Simulation summary

Crystal & Space group & Method & Result \\
\hline
cubic Fr$_2$PoCl$_6$ & #225 & r2SCAN shifted to the HSE06 gap + SOC & long-wavelength index of refraction 1.98; high-frequency dielectric constant ε$_∞$ 3.92; n at 589 nm 2.09; Abbe coefficient 9.4; photon energy at which the direct absorption coefficient reaches 1 μm⁻¹ 3.33 eV; theoretical offset of the absorption onset above the band gap 0.31 eV \\
monoclinic FeAsTe & #4 & r2SCAN shifted to the HSE06 gap & long-wavelength index of refraction 4.35; high-frequency dielectric constant ε$_∞$ 18.9; n at 589 nm 5.02; zero-frequency electronic birefringence Δn(0) 0.125; birefringence at 589 nm 0.334; photon energy at which the direct absorption coefficient reaches 1 μm⁻¹ 1.46 eV \\
Y3BiSe6 & P21/m & r2SCAN shifted to the HSE06 gap + SOC & long-wavelength index of refraction 3.06; high-frequency dielectric constant ε$_∞$ 9.34; n at 589 nm 3.65; zero-frequency electronic birefringence Δn(0) 0.094; birefringence at 589 nm 0.265; photon energy at which the direct absorption coefficient reaches 1 μm⁻¹ 1.58 eV \\
orthorhombic MnThTe$_3$ & #63 & r2SCAN+rVV10 shifted to the HSE06 gap & long-wavelength index of refraction 3.43; high-frequency dielectric constant ε$_∞$ 11.8; n at 589 nm 4.42; zero-frequency electronic birefringence Δn(0) 0.088; birefringence at 589 nm 0.051; photon energy at which the direct absorption coefficient reaches 1 μm⁻¹ 1.55 eV \\
HgNiOsO6 & P312 & r2SCAN+U shifted to the HSE06 gap & long-wavelength index of refraction 3.51; high-frequency dielectric constant ε$_∞$ 12.3; n at 589 nm 3.62; zero-frequency electronic birefringence Δn(0) 0.103; birefringence at 589 nm 0.403; photon energy at which the direct absorption coefficient reaches 1 μm⁻¹ 1.20 eV \\
monoclinic KFePO$_4$ & #14 & r2SCAN+U shifted to the HSE06 gap & long-wavelength index of refraction 1.62; high-frequency dielectric constant ε$_∞$ 2.62; n at 589 nm 1.64; zero-frequency electronic birefringence Δn(0) 0.008; birefringence at 589 nm 0.009; Abbe coefficient 48 \\
cubic CuSc$_5$Se$_8$ & #216 & r2SCAN shifted to the HSE06 gap & long-wavelength index of refraction 2.72; high-frequency dielectric constant ε$_∞$ 7.39; n at 589 nm 3.11; photon energy at which the direct absorption coefficient reaches 1 μm⁻¹ 1.95 eV; theoretical offset of the absorption onset above the band gap 0.09 eV; photon energy at which the direct absorption coefficient reaches 10 μm⁻¹ 2.82 eV \\
monoclinic Sr$_6$Cu(CN$_2$)$_2$N$_3$ & #14 & r2SCAN shifted to the HSE06 gap & long-wavelength index of refraction 2.17; high-frequency dielectric constant ε$_∞$ 4.71; n at 589 nm 2.34; zero-frequency electronic birefringence Δn(0) 0.276; birefringence at 589 nm 0.412; photon energy at which the direct absorption coefficient reaches 1 μm⁻¹ 2.43 eV \\
triclinic YPTeS$_3$ & #2 & r2SCAN+rVV10 shifted to the HSE06 gap & long-wavelength index of refraction 2.49; high-frequency dielectric constant ε$_∞$ 6.20; n at 589 nm 2.68; zero-frequency electronic birefringence Δn(0) 0.253; birefringence at 589 nm 0.388; photon energy at which the direct absorption coefficient reaches 1 μm⁻¹ 1.71 eV \\
monoclinic AlHCl$_4$ & #15 & r2SCAN+rVV10 shifted to the HSE06 gap & long-wavelength index of refraction 1.70; high-frequency dielectric constant ε$_∞$ 2.88; n at 589 nm 1.72; zero-frequency electronic birefringence Δn(0) 0.152; birefringence at 589 nm 0.161; Abbe coefficient 48 \\
orthorhombic Sr$_2$InGaS$_5$ & #36 & r2SCAN shifted to the HSE06 gap & long-wavelength index of refraction 2.32; high-frequency dielectric constant ε$_∞$ 5.39; n at 589 nm 2.44; zero-frequency electronic birefringence Δn(0) 0.065; birefringence at 589 nm 0.074; Abbe coefficient 15 \\
trigonal CsSrYBr$_6$ & #163 & r2SCAN+rVV10 shifted to the HSE06 gap & long-wavelength index of refraction 1.69; high-frequency dielectric constant ε$_∞$ 2.84; n at 589 nm 1.71; zero-frequency electronic birefringence Δn(0) 0.006; birefringence at 589 nm 0.006; Abbe coefficient 33 \\